Computed values

the gas-phase dissociative ionization e⁻ + IrCp(CO)(NMe3) → Ir(CO)(NMe3) + Cp⁺ + 2 e⁻ was studied in PBE0-D3(BJ)//ωB97X-D3(BJ) (remark: not checked against measurements), where its thermochemical threshold E$_{th}$(0 K) equals 11.23 eV. the gas-phase dissociative ionization e⁻ + MoCl3(PMe3) → MoCl2(PMe3) + Cl⁺ + 2 e⁻ was studied in ωB97M-V//ωB97X-D3(BJ) (remark: not checked against measurements; a ground state's spin is unsure), where its thermochemical threshold E$_{th}$(0 K) equals 16.58 eV. Within r2SCAN-D4//ωB97X-D3(BJ), SiHClBr⁻ formation by electron attachment to gas-phase SiHFClBr with loss of a neutral fluorine atom (remark: not checked against measurements) is found to have a thermochemical threshold E$_{th}$(0 K) of 4.15 eV. Within PBE0-D3(BJ)//ωB97X-D3(BJ), the gas-phase dissociative ionization e⁻ + TiCpMe → TiMe⁺ + Cp + 2 e⁻ (remark: not checked against measurements) is found to have a thermochemical threshold E$_{th}$(0 K) of 10.65 eV. the gas-phase ion-pair formation e⁻ + AsH2(NHMe) → AsH(NHMe)⁺ + H⁻ + e⁻ was studied in B2GP-PLYP-D3(BJ)//ωB97X-D3(BJ) (remark: not checked against measurements), where its thermochemical threshold E$_{th}$(0 K) equals 9.24 eV. Within CCSD(T)//ωB97X-D3(BJ), the gas-phase ion-pair formation e⁻ + BCl(NH2)2 → BCl(NH2)⁺ + NH2⁻ + e⁻ (remark: not checked against measurements) is found to have a thermochemical threshold E$_{th}$(0 K) of 11.61 eV. TeO(OH)$_2$⁻ formation by electron attachment to gas-phase TeO$_2$(OH)$_2$ with loss of a neutral oxygen atom was studied in CCSD(T)//ωB97X-D3(BJ) (remark: not checked against measurements), where its thermochemical threshold E$_{th}$(0 K) equals 1.20 eV. the gas-phase dissociative electron attachment e⁻ + TiCp(NMe2) → TiCp + NMe2⁻ was studied in r2SCAN-D4//ωB97X-D3(BJ) (remark: not checked against measurements; a ground state's spin is unsure), where its thermochemical threshold E$_{th}$(0 K) equals 3.20 eV. Within PBE0-D3(BJ)//ωB97X-D3(BJ), the gas-phase dissociative electron attachment e⁻ + SnMe3(tBu) → SnMe3 + tBu⁻ (remark: not checked against measurements) is found to have a thermochemical threshold E$_{th}$(0 K) of 2.66 eV. the dipolar dissociation (DD) channel e⁻ + WF$_5$(NH$_2$) → F⁻ + [WF$_4$(NH$_2$)]⁺ + e⁻ (gas phase) was studied in ωB97M-V//ωB97X-D3(BJ) (remark: not checked against measurements), where its thermochemical threshold E$_{th}$(0 K) equals 9.53 eV. Within ωB97M-V//ωB97X-D3(BJ), the gas-phase ion-pair formation e⁻ + GeMe2Cl2 → GeMeCl2⁻ + CH3⁺ + e⁻ (remark: not checked against measurements) is found to have a thermochemical threshold E$_{th}$(0 K) of 10.19 eV. the gas-phase dissociative electron attachment e⁻ + AsEt → As + C2H5⁻ was studied in B2GP-PLYP-D3(BJ)//ωB97X-D3(BJ) (remark: not checked against measurements), where its thermochemical threshold E$_{th}$(0 K) equals 2.54 eV. the gas-phase dissociative electron attachment e⁻ + GeMe(NH2)2 → Ge(NH2)2 + CH3⁻ was studied in B2GP-PLYP-D3(BJ)//ωB97X-D3(BJ) (remark: not checked against measurements), where its thermochemical threshold E$_{th}$(0 K) equals 1.04 eV. Within ωB97M-V//ωB97X-D3(BJ), the gas-phase ion-pair formation e⁻ + BCl2(NSi2H6) → BCl2⁺ + NSi2H6⁻ + e⁻ (remark: not checked against measurements) is found to have a thermochemical threshold E$_{th}$(0 K) of 10.14 eV. Within CCSD(T)//ωB97X-D3(BJ), the gas-phase electron-impact dissociative ionization e + Al(NCO)$_3$ → Al(NCO)$_2$⁺ + NCO + 2e (remark: not checked against measurements) is found to have a thermochemical threshold E$_{th}$(0 K) of 12.95 eV. Within ωB97M-V//ωB97X-D3(BJ), the electron-induced cleavage of a free InF(NH$_2$) molecule into neutral InF, the NH$_2$⁺ fragment ion and 2 outgoing electrons (remark: not checked against measurements) is found to have a thermochemical threshold E$_{th}$(0 K) of 11.93 eV. dissociative ionization of gaseous BF$_3$(OH$_2$) into BF$_2$(OH$_2$) + F⁺ + 2 e⁻ by electron impact was studied in B2GP-PLYP-D3(BJ)//ωB97X-D3(BJ) (remark: not checked against measurements), where its thermochemical threshold E$_{th}$(0 K) equals 24.70 eV. Within r2SCAN-D4//ωB97X-D3(BJ), the gas-phase dissociative electron attachment e⁻ + SH(OiPr) → SH⁻ + OiPr (remark: not checked against measurements) is found to have a thermochemical threshold E$_{th}$(0 K) of 0.18 eV. Within B2GP-PLYP-D3(BJ)//ωB97X-D3(BJ), the gas-phase dissociative electron attachment e⁻ + PbI4 → PbI3⁻ + I (remark: not checked against measurements) is found to have a thermochemical threshold E$_{th}$(0 K) of -2.68 eV. Within ωB97M-V//ωB97X-D3(BJ), H⁻ production by DEA to gas-phase CF$_3$SO$_3$H with CF$_3$SO$_3$ as the neutral fragment (parent molecule: trifluoromethanesulfonic acid) (remark: not checked against measurements) is found to have a thermochemical threshold E$_{th}$(0 K) of 3.94 eV. the gas-phase dissociative ionization e⁻ + SbMe → Sb⁺ + CH3 + 2 e⁻ was studied in B2GP-PLYP-D3(BJ)//ωB97X-D3(BJ) (remark: not checked against measurements; an atom's spin-orbit lowering may be too small), where its thermochemical threshold E$_{th}$(0 K) equals 10.63 eV. Within PBE0-D3(BJ)//ωB97X-D3(BJ), the gas-phase dissociative electron attachment e⁻ + c-Si6H12 → H11Si6 (SMILES [SiH]1[SiH2][SiH2][SiH2][SiH2][SiH2]1) + H⁻ (parent molecule: cyclohexasilane) (remark: not checked against measurements) is found to have a thermochemical threshold E$_{th}$(0 K) of 2.84 eV. Within CCSD(T)//ωB97X-D3(BJ), the gas-phase dissociative electron attachment e⁻ + GaMe2(OSiH3) → GaMe2⁻ + SiH3O (remark: not checked against measurements) is found to have a thermochemical threshold E$_{th}$(0 K) of 4.03 eV. Within B2GP-PLYP-D3(BJ)//ωB97X-D3(BJ), dissociative electron attachment to gas-phase NbO(NH$_2$) producing NbO⁻ and NH$_2$ (remark: not checked against measurements; spin-contaminated) is found to have a thermochemical threshold E$_{th}$(0 K) of 2.62 eV. Within PBE0-D3(BJ)//ωB97X-D3(BJ), ZrCl⁻ formation by electron attachment to gas-phase ZrFCl with loss of a neutral fluorine atom (remark: not checked against measurements) is found to have a thermochemical threshold E$_{th}$(0 K) of 5.71 eV. Within ωB97M-V//ωB97X-D3(BJ), the gas-phase dissociative electron attachment e⁻ + SiMe3(StBu) → SiMe3⁻ + StBu (remark: not checked against measurements) is found to have a thermochemical threshold E$_{th}$(0 K) of 3.00 eV. the gas-phase dissociative electron attachment e⁻ + GeH3(iBu) → GeH2(iBu) + H⁻ was studied in B2GP-PLYP-D3(BJ)//ωB97X-D3(BJ) (remark: not checked against measurements), where its thermochemical threshold E$_{th}$(0 K) equals 3.00 eV. Within B2GP-PLYP-D3(BJ)//ωB97X-D3(BJ), the gas-phase dissociative electron attachment e⁻ + AlCl(NH3) → AlCl⁻ + NH3 (remark: not checked against measurements) is found to have a thermochemical threshold E$_{th}$(0 K) of 0.34 eV. the gas-phase EI fragmentation SiHFI + e⁻ → [SiHF]⁺ + I + 2e⁻ was studied in PBE0-D3(BJ)//ωB97X-D3(BJ) (remark: not checked against measurements), where its thermochemical threshold E$_{th}$(0 K) equals 11.47 eV. the gas-phase dissociative ionization e⁻ + PHEt → PH⁺ + C2H5 + 2 e⁻ was studied in r2SCAN-D4//ωB97X-D3(BJ) (remark: not checked against measurements), where its thermochemical threshold E$_{th}$(0 K) equals 12.97 eV. the dipolar dissociation (DD) channel e⁻ + ZrCl$_3$(NC$_4$H$_8$) → Cl⁻ + [ZrCl$_2$(NC$_4$H$_8$)]⁺ + e⁻ (gas phase) (ligand: pyrrolidino) was studied in PBE0-D3(BJ)//ωB97X-D3(BJ) (remark: not checked against measurements), where its thermochemical threshold E$_{th}$(0 K) equals 8.10 eV. dissociative electron attachment to gas-phase Nb(O)H3 yielding NbH3⁻ + O was studied in CCSD(T)//ωB97X-D3(BJ) (remark: not checked against measurements; some of this molecule's thresholds have a large triples correction), where its thermochemical threshold E$_{th}$(0 K) equals 6.80 eV.